Computed values

We ran G₀W₀@r²SCAN + r²SCAN+rVV10 relaxation energies on the point defect Auᵢ in ordered Mg₀.₇₅Cd₀.₂₅Te in No. 215 (an ordered alloy) (remark: a lower state may be missing; spin-orbit coupling matters here, and is left out; less sure for a partly filled d or f shell; the host's gap may be too narrow; not converged with the cell's size; not checked against measurements) and found that its trap level Et − Ev (+/-) is 2.29 eV.
We ran HISS on the point defect Au_In in bixbyite indium sesquioxide (on the In site with 6 O neighbours at a mean 2.19 Å, net spin 1 μB at charge +1 and 0 μB at charge 0, in a metastable form at charge +1) (remark: one charge is never the lowest (negative U); this method missed its lab check) and found that its trap level Et − Ev (+/0) is 1.32 eV and its donor ionization energy (+/0) is 2.23 eV.
When the C_P–Va_P pair in zinc-blende indium(III) phosphide in No. 216 (in its lowest form at each charge) is calculated with HSE06, the trap level Et − Ev (2+/0) is 0.47 eV, the pressure coefficient of the (+2/0) transition level relative to the valence band maximum is -104 meV/GPa and the pressure coefficient of the (+2/0) transition level relative to the conduction band, as depth below the CBM is 192 meV/GPa.
We ran r²SCAN with HSE06 band edges on Cu on Ga's site in GaAl3P4 in P-43m (an ordered alloy) (remark: less sure for a partly filled d or f shell; this method missed its lab check) and found that its trap level Et − Ev (+/0) is 0.16 eV, its donor ionization energy (+/0) is 2.15 eV, its acceptor ionization energy (0/-) is 0.80 eV, its trap depth Ec − Et (0/-) is 1.51 eV, its trap level Et − Ev (-/2-) is 1.31 eV and its trap depth Ec − Et (-/2-) is 0.99 eV.
When Ga-for-Mo substitution in a freestanding 2H-phase MoSe₂ monolayer is calculated with HSE06 (remark: a charge is only barely stable; such values missed their lab check), the trap level Et − Ev (+/0) is 0.02 eV, the donor ionization energy (+/0) is 1.95 eV, the charge-state transition energy E(+1/0) on the absolute vacuum scale is -5.70 eV, the trap level Et − Ev (-/2-) is 1.90 eV, the trap depth Ec − Et (-/2-) is 0.08 eV and the charge-state transition energy E(-1/-2) on the absolute vacuum scale is -3.83 eV.
We ran DD-RSH-CAM on the point defect Pd_B in boron nitride in No. 216 (remark: less sure for a partly filled d or f shell) and found that its trap level Et − Ev (2+/+) is 0.65 eV, its trap depth Ec − Et (2+/+) is 5.89 eV, its trap level Et − Ev (+/0) is 1.57 eV, its donor ionization energy (+/0) is 4.98 eV, its acceptor ionization energy (0/-) is 3.72 eV and its trap depth Ec − Et (0/-) is 2.82 eV.
When the Cd_Ga–Fe_Ga pair in hexagonal gallium(III) nitride (in its lowest form at each charge) is calculated with r²SCAN (remark: the spin is unsure; its two charges lie on unlike sites or axes; not checked against measurements), the trap level Et − Ev (+/0) is 0.07 eV, the pressure coefficient of the (+1/0) transition level relative to the valence band maximum is 2 meV/GPa and the pressure coefficient of the (+1/0) transition level relative to the conduction band, as depth below the CBM is 34 meV/GPa.
We ran HSE06 on Ta on Hf's site next to interstitial H in HfZrO4 in Pc (net spin 1 μB at charge +1 and 0 μB at charge 0, in a metastable form at charge +1) (remark: one charge is never the lowest (negative U)) and found that its trap level Et − Ev (+/0) is 3.04 eV and its donor ionization energy (+/0) is 2.58 eV.
When Nb_i in a-SiCN:H ([H] = 39 at.%) (mean over cells' lowest sites) is calculated with r²SCAN (remark: not checked against measurements; the glass is a bond-switching model; inside a band), the trap level Et − Ev (3+/2+) is -0.60 eV.
We ran HSE06 on the point defect Mn_Ga in ordered Ga₀.₁₂₅Al₀.₈₇₅N in No. 8 (an ordered alloy) (remark: less sure for a partly filled d or f shell; the host's gap may be too narrow; this method missed its lab check) and found that its trap level Et − Ev (2+/+) is 0.68 eV, its trap depth Ec − Et (2+/+) is 4.55 eV, its trap level Et − Ev (+/0) is 1.24 eV, its donor ionization energy (+/0) is 3.99 eV, its acceptor ionization energy (0/-) is 2.23 eV and its trap depth Ec − Et (0/-) is 3.00 eV.
When Mg-for-Se substitution in a freestanding 2H-phase WSe₂ monolayer is calculated with r²SCAN+rVV10 (remark: such values missed their lab check), the trap level Et − Ev (+/0) is 0.30 eV, the donor ionization energy (+/0) is 1.40 eV, the charge-state transition energy E(+1/0) on the absolute vacuum scale is -5.04 eV, the acceptor ionization energy (0/-) is 1.48 eV, the trap depth Ec − Et (0/-) is 0.22 eV and the charge-state transition energy E(0/-1) on the absolute vacuum scale is -3.86 eV.
We ran r²SCAN+rVV10 with HSE06 band edges on interstitial Mo in stibnite Sb2S3 in Pnma (remark: a lower state may be missing; less sure for a partly filled d or f shell) and found that its trap level Et − Ev (4+/3+) is 0.55 eV, its trap depth Ec − Et (4+/3+) is 1.28 eV, its trap level Et − Ev (-/2-) is 1.25 eV, its trap depth Ec − Et (-/2-) is 0.57 eV, its trap level Et − Ev (2-/3-) is 1.50 eV and its trap depth Ec − Et (2-/3-) is 0.33 eV.